| Compound | Case | Functional | Remark | Effective electron correlation energy, U_eff, of the defect in charge state +2 [eV] |
|---|---|---|---|---|
| Al vacancy near the interface of SiO2 on polar Al0.25Ga0.75N surfaces | distance into Al0.25Ga0.75N from interface 1 of 5.8 Å, interface 1 being the metal-polar (0001) face of Al0.25Ga0.75N against SiO2, neighbours 4 N | HISS | one site in one model; the defect moves or rebonds away from this site; not converged with the cell's size; an unsure charge correction; a broken-symmetry spin state; the same calculation in HSE06 missed its lab check | -0.39 |